Simulation summary

crystal, space group, case, method, CBM effective mass [m_e]
CsNaF2, #123, -, PBEsol, 0.52
SnS2, Fd-3m, -0.8% uniaxial strain along [111], PBE, 0.40